DFT results

The point defect Cu_Pd in HfPtPd₂ (P4/mmm) (Cu doping level: 12.5%) was studied in PBEsol, where its density of states within about 0.4 eV of the Fermi level equals 0.645 states/eV per atom.
The point defect Cd_Pd in PdAu₇ (Fm-3m) (1/4 substitution) was studied in MACE-MPA-0 (machine-learned potential), where its substitution energy equals -0.19 eV.
The (110) surface of MgHfIr2 (P4/mmm) (11.4 Å film) was studied in LDA (remark: doubtful: it includes the strain energy of another functional's geometry), where its surface energy equals 2.55 J/m².
Br substituting for O (site 1 of 3) in SO3 (P21/c) (1 in 24) was studied in HSE06+D3(BJ), where its calculated gap between filled and empty levels equals 2.341 eV, its net spin moment of the cell equals 1 μB and its largest spin moment on one atom equals 0.204 μB.
Within r²SCAN, the point defect P_As in RbAu₂AsS₄ (I222) (1/4 substitution) is found to have a lattice constant a of 6.197 Å, a lattice constant b of 8.103 Å, a lattice constant c of 8.696 Å, a mean distance from the doped site to its 4 nearest neighbours of 2.077 Å and a change in volume per atom of -1.014 %.
Y₂CS (P6₃/mmc) was studied in PBEsol, where its formation energy equals -1.35 eV per atom.
Within HSE06, NbTa₈ (I4/mmm) is found to have a density of states within about 0.4 eV of the Fermi level of 1.116 states/eV per atom.
Within HSE06, Fe substituting for Mn (site 1 of 3) in Li7Mn5O12 (P2/m) (1 in 10) (remark: doubtful: the cells may be in different spin or electronic states, so their differences needn't come from the stated change) is found to have a density of states within about 0.4 eV of the Fermi level of 0.032 states/eV per atom and a spin polarisation near the Fermi level of -20.37 %.